* bare tetragonal W2N(001), of the β-Mo2N type, etch step *NH + HCl(g) → Cl (on 2 W) + *NH-H (HCl splitting its H-Cl bond; once the site has reacted with 1 HCl), 1.46 nm² cell: r2SCAN+rVV10 (remark: the reference surface relaxed to a lower form; the saddle covers only a later part of the step; the surface is metastable, as it has a lower form) N-H separation at the saddle point (bond formed in the reaction) 1.19 Å, Cl-H separation at the saddle point (bond broken in the reaction) 3.00 Å, lower bound on the magnitude of the transition-state imaginary frequency 436 cm-1